First-principles data

Task: estimate the DD-r2SCANH with spin-orbit coupling result for gallium rhodium selenide (GaRhSe3) [R3m, no. 160].
Answer: theoretical bandgap 1.15 eV

Q: What does r2SCAN give for scandium tantalum carbide (ScTaC2) [R-3m, no. 166]?
A: The current spin polarisation (positive for majority spin) is 0.00 %, the minimum plasma frequency over all directions is 3.60 eV, the maximum directional plasma frequency ωp,max is 3.83 eV, the ρλ is 25.8 10⁻¹⁶ Ω m², the resistivity × electron MFP, best axis is 25.0 10⁻¹⁶ Ω m² and the highest ρλ among the transport axes is 27.8 10⁻¹⁶ Ω m².